DFT results

Task: estimate the ωB97X-D3(BJ) result for the transition state for the gas-phase ligand-exchange reaction GeH4 + SiH2Cl2 → GeH3Cl + SiH3Cl (on the singlet surface).
Answer: distance between the Ge and H atoms of the bond being broken 1.76 Å, Mayer bond order (MBO) of the Ge–H bond being broken 0.37, distance between the Si and Cl atoms of the bond being broken 2.44 Å, Mayer bond order (MBO) of the Si–Cl bond being broken 0.56, forming Ge–Cl bond length 2.57 Å and BO_Mayer(Ge–Cl) of the forming bond 0.43

Task: estimate the HSE06-D3(BJ)//r2SCAN+rVV10 with a CCSD(T) cluster correction result for the etch step (*O)SiF3 + CF2(g) → SiF3-CF2-*O (CF2 inserting into the Si-O back bond; once the site has reacted with 1 HF) on amorphous SiO2 with 4.1 F per nm² (at a site with one Si that starts bonded to F at 1.56, F at 1.57, F at 1.57 and O at 1.61 Å, whose 1.61 Å bond breaks, 1.45 nm² cell) (remark: not checked against measurements; one patch of a glass that a learned potential made; one site of one small amorphous model; the surface is metastable, as it has a lower form).
Answer: reactant adsorption energy (negative if bound) -0.16 eV and ΔE (separated reactants → product) -0.64 eV

Q: What does harmonic transition-state theory on RPBE//rev-vdW-DF2 give for the reaction Ta(N(CH3)2)2* → Ta(CH3NCH2)(N(CH3)2)* + H* on N-terminated ε-TaN(10-11) (remark: the barrier may be too low, as DFT didn't follow the whole path)?
A: The base-10 logarithm of the forward reaction rate constant in s⁻¹ at 200 °C is 5.8, the base-10 logarithm of the forward reaction rate constant in s⁻¹ at 300 °C is 6.9, the base-10 logarithm of the forward reaction rate constant in s⁻¹ at 400 °C is 7.6 and the log10 of the reverse rate constant in s⁻¹ at 300 °C, per site at unit coverages is 1.4.

Q: What does scalar-relativistic Hartree-Fock give for the vanadium–palladium neutral-atom pair in isolation (most stable electronic state found, E = 0 for the dissociated atoms) (remark: not checked against measurements)?
A: The pair potential V(r) at r = 0.25 Å is 10814.6 eV, the pair potential V(r) at r = 0.3 Å is 7060.3 eV, the pair potential V(r) at r = 0.35 Å is 4736.1 eV, the pair potential V(r) at r = 0.4 Å is 3310.4 eV, the pair potential V(r) at r = 0.45 Å is 2380.8 eV and the pair potential V(r) at r = 0.5 Å is 1756.4 eV.

Task: estimate the r2SCAN result for an O atom (bonded to 2 In and 1 Zn; 3.88 Å from the defect) at interstitial H (charge +1; as a hydroxyl; nearest metals Zn at 2.3 Å, Zn at 2.4 Å, In at 2.7 Å, In at 2.8 Å and Ga at 2.9 Å) in amorphous In-Ga-Zn-O (In:Ga:Zn = 4:2:3) (remark: not checked against measurements; a learned potential made the glass; the structure isn't a minimum in HSE06; includes a lasting rearrangement of the glass; without the cell's charged background, about 0.2 eV higher per unit of positive charge; with the core hole its sign may differ).
Answer: initial-state O 1s core-level binding energy shift relative to the O average in the defect-free film 0.10 eV and change in the atom's initial-state O 1s binding energy on introducing the defect 0.00 eV

Task: estimate the transition-state theory with Eckart tunneling on PW6B95-D3(BJ)//ωB97X-D3(BJ) result for the gas-phase reaction Ru(dmbd)(CO)2 + C6H5OH → RuH(OC6H5)(dmbd)(CO)2 (second reactant: a molecular model of a phenolic hydroxyl; surface modeled: an oxidised carbon mask, or a resist; dmbd: 2,3-dimethylbutadiene) (remark: not checked against measurements; part of the path wasn't followed, so the barrier may be higher).
Answer: log10 of the high-pressure-limit rate constant (cm³ molecule⁻¹ s⁻¹) at 100 °C -27.5, log10 of the high-pressure-limit rate constant (cm³ molecule⁻¹ s⁻¹) at 200 °C -25.2, log10 of the high-pressure-limit rate constant (cm³ molecule⁻¹ s⁻¹) at 300 °C -23.7 and log10 of the high-pressure-limit rate constant (cm³ molecule⁻¹ s⁻¹) at 400 °C -22.5

Task: estimate the scalar-relativistic r2SCAN result for the indium–xenon neutral-atom pair in isolation (lowest-lying state found, classical elastic scattering, repulsive part of the interaction, Xe initially at rest, vs. In lab kinetic energy) (remark: not checked against measurements).
Answer: elastic stopping cross section at 187 eV 549 eV Å², elastic stopping cross section at 562 eV 1040 eV Å², elastic stopping cross section at 1875 eV 1970 eV Å² and elastic stopping cross section at 5624 eV 3150 eV Å²

Task: estimate the PBEsol result for a C interstitial defect in osmium monosilicide [Pm-3m] (remark: not checked against measurements).
Answer: defect formation energy relative to the lowest-energy C site at the Os-rich limit where a native defect becomes spontaneous 1.41 eV, defect formation energy relative to the lowest-energy C site at the Si-rich limit where a native defect becomes spontaneous 1.11 eV and ΔEf relative to the most stable C site (midpoint chemical potentials) 0.26 eV

Q: What does HSE06+rVV10 on r2SCAN+rVV10 geometries give for one Y atom on free-standing monolayer 1H-WS2 with one W vacancy (remark: not checked against measurements; leaving the opening costs more)?
A: The cross-layer diffusion barrier from the global-minimum site is 3.94 eV.

Task: estimate the RPBE on r2SCAN+rVV10 geometries result for one Hf atom on a free-standing trigonal-prismatic (1H) WS2 monolayer missing two adjacent S atoms from its upper face (remark: the same calculation in r2SCAN+rVV10 missed its lab check).
Answer: binding energy at the global-minimum site with respect to the free atom, positive if bound 5.46 eV, saddle-point energy for passing through, measured from the free-atom limit -0.64 eV, lowest-energy-site energy with respect to an adatom on the pristine monolayer -4.13 eV and saddle-point energy for permeation through the sheet, relative to an adatom on the pristine sheet 0.69 eV

Task: estimate the RPBE//rev-vdW-DF2 result for the surface reaction SiFCH3_ads → CH3_ads + SiF_ads at the Ni/Si-terminated (111) surface of NiSi (remark: not checked against measurements).
Answer: ΔE of reaction with adsorbates at infinite separation -0.61 eV

Task: estimate the a mean-field microkinetic model on rev-vdW-DF2 (worse than guessing on published processes) result for thermally activated (plasma-free) ALD of Al3Ta on Al3Ta(110) with Al termination, half-cycles in the order Ta(CH3)3Cl2, Al(C2H5)3 (doses: 10 Pa for 2 s then 100 Pa for 10 s, with 5 s purges) (remark: this model missed its lab check; growth from the precursor alone may be false; the model has no sink for the precursor's carbon, so any that stays limits growth; saturation is unsure, as dense layers rebuild the surface; the cycles deposit an excess of the co-reactant's metal, off the film's composition; the amount may depend on the film's assumed reach; the co-reactant alone keeps depositing its own metal).
Answer: net Al growth per cycle at 400 °C 60000 atoms/nm² and net Ta growth per cycle at 400 °C 19 atoms/nm²